Task: estimate the r2SCAN result for rhombohedral V3Mn2Ga2 (space group R-3m).
Answer: plasma frequency 1.69 eV, vF,rms 3.02 ×10⁵ m/s, ρ·λ 57.1 ×10⁻¹⁶ Ω m², ωp,min 1.58 eV, maximum plasma energy ħω_p 1.74 eV and ρ0λ along the best axis 54.1 ×10⁻¹⁶ Ω m²